Calculated properties

Within HSE06+D3(BJ), Hf2ZrSnS8 (space group P2/m, No. 10) (remark: doubtful: it includes the strain energy of another functional's geometry) is found to have an energy relative to the P2 ordering of -0.706 meV per atom.